We ran HSE06 on the (11-20) surface of Au4In2Sb (space group R-3m) (7.2 Å film) (remark: doubtful: it includes the strain energy of another functional's geometry) and found that its surface energy is 0.48 J/m². We ran HSE06 on the (11-20) surface of Cd2ZnSSe2 (space group P3m1) (6.2 Å film) and found that its calculated band gap is 2.62 eV. When Y$_3$CTe (space group Cmcm, No. 63) is calculated with PBEsol, the density of states within about 0.4 eV of the Fermi level is 0.784 states/eV per atom. When the (110) surface of YGe3 (space group Cmcm) (11.8 Å film) is calculated with PBEsol, the density of states within about 0.2 eV of the Fermi level is 0.403 states/eV per atom. We ran optB88-vdW on the Ti$_\text{Hf}$ defect (site 2 of 2) in Hf$_2$TaSnS$_8$ (space group P3m1, No. 156) (1 out of 8) (remark: doubtful: it includes the strain energy of another functional's geometry) and found that its substitution energy is 0.86 eV. We ran r2SCAN+rVV10 on a (010)-oriented surface of Sr$_2$FeTaO$_6$ (space group P2$_1$/c, No. 14) (11.2 Å thick layer) (remark: not the ground state) and found that its largest spin moment on one atom is 4.001 μB. When the Sn$_\text{P}$ defect (site 3 of 4) in Ga$_2$AlP$_2$As (space group P3m1, No. 156) (1 out of 12) is calculated with MS2 (remark: doubtful: it includes the strain energy of another functional's geometry), the substitution energy is 2.12 eV. We ran PET-OMAD-S (machine-learned potential) on Sc4RhGa3 (space group P4/mmm) and found that its energy of formation is -0.73 eV per atom. When the W$_\text{Nb}$ defect (next to 8 Nb) in Nb$_3$Rh (space group P4/mmm, No. 123) (1 out of 24) is calculated with vdW-DF3-opt1 (remark: doubtful: it includes the strain energy of another functional's geometry), the substitution energy is 0.17 eV. When Ta3W4Mo (space group P4/mmm) is calculated with r2SCAN+SOC, the density of states within about 0.2 eV of the Fermi level is 0.474 states/eV per atom. When a sheet of Sb$_3$AsS$_6$ (space group P2$_1$/m, No. 11) (1L) is calculated with HSEsol, the calculated band gap is 1.54 eV. When the neutral Sn$_\text{Ge}$ defect in ordered Ge$_{0.5}$SiSn$_{0.5}$C (space group P6$_3$mc, No. 186) (36 atoms/cell) is calculated with HSE06, the density of states within about 0.4 eV of the Fermi level is 0.113 states/eV per atom. We ran r²SCAN on the Ba$_\text{K}$ defect in KAs$_2$ (space group C2/m, No. 12) (1 out of 12) and found that its substitution energy is -0.31 eV. We ran r2SCAN+SOC on AuAgSb (space group F-43m) and found that its density of states within about 0.2 eV of the Fermi level is 0.342 states/eV per atom and its mean Fermi velocity is 9.407 10⁵ m/s. When V2Co (space group I4/mcm) is calculated with PBEsol, the volume is 12.2 Å³ per atom. When the Fe$_\text{In}$ defect in AgInTe$_2$ (silver indium ditelluride) (space group I-42d, No. 122) (1 out of 10) is calculated with r2SCAN+rVV10, the substitution energy is 1.35 eV. We ran r²SCAN on the neutral V$_\text{Ta}$ defect (14-fold site) in Ta$_7$Ir (space group Pm-3, No. 200) (32 atoms/cell) and found that its density of states within about 0.4 eV of the Fermi level is 0.818 states/eV per atom. When a neutral Tl vacancy (site 1 of 2) in ScTl2BiS4 (space group P2/m) (32-atom cell, from the pure elements) is calculated with HSE06 (remark: doubtful: it includes the strain energy of another functional's geometry), the defect formation energy is 1.33 eV. We ran HSE03 on LaNi2SbC (space group Cmcm) and found that its volume is 16.8 Å³ per atom. We ran PBEsol on a (11-20)-oriented surface of Cs$_2$LiIrBr$_6$ (space group P-3m1, No. 164) (14.9 Å thick layer) and found that its surface energy is 0.15 J/m². We ran r²SCAN on a (11-20)-oriented surface of Hf$_2$CSe MAX phase (6.8 Å thick layer) and found that its density of states within about 0.2 eV of the Fermi level is 0.572 states/eV per atom. We ran PBEsol on a neutral Hf vacancy in ScHfPt4In2 (space group P-6m2) (32-atom cell, from the pure elements) and found that its defect formation energy is 3.98 eV. When a (010) film of Mn$_2$Ag$_2$AlS$_6$ (~10 Å thick, indexed on the ordered crystal's axes) is calculated with PBEsol+DMFT, the largest lasting moment of a d shell in the paramagnet is 3.890 μB and the largest instantaneous moment of a d shell is 4.021 μB. When the neutral V$_\text{Se}$ defect (site 2 of 4) in KLaSiSe$_4$ (space group P2$_1$, No. 4) (vs. pure elements, 28 atoms/cell) is calculated with r2SCAN+D3(BJ) (remark: doubtful: it includes the strain energy of another functional's geometry), the defect formation energy is 2.73 eV.